DFT results

HSE06 gives a Si dangling bond with three O back bonds near the interface of SiO2 on 4H-SiC{0001} polar faces (4.6 Å into the amorphous SiO2 from interface 1, the Si face, (0001), of 4H-SiC against SiO2) (remark: one site in one model; this method missed its lab check) a 0/-1 trap level above the valence band edge of amorphous SiO2 of 5.46 eV and a trap level (0/-1) below E_C of a-SiO2 of 2.01 eV.